Task: estimate the transition-state theory on rev-vdW-DF2//r2SCAN+rVV10 result for the etch step (*O)2SiF2 + Cl(g) → (*O)SiClF2 + *O• (Cl• breaking the Si-O back bond, from the Si side) on amorphous SiO2 with 4.1 F per nm² (at a site where one Si atom starts bonded to F at 1.56, F at 1.58, O at 1.60, O at 1.61 Å, 1.45 nm² cell) (remark: r2SCAN+rVV10 missed its lab check on barriers; a lower path may exist; one patch of a glass that a learned potential made; one site of one small amorphous model; semilocal DFT tends to lower or remove radicals' barriers; the surface is metastable, as it has a lower form; without the halogen atom's spin-orbit coupling).
Answer: log10 of the rate per empty site in s⁻¹ for gas-phase reactant at 1 Torr crossing the barrier at 25 °C -16.9, log10 of the rate per empty site in s⁻¹ for gas-phase reactant at 1 Torr crossing the barrier at 250 °C -7.8 and log10 of the rate per empty site in s⁻¹ for gas-phase reactant at 1 Torr crossing the barrier at 600 °C -2.8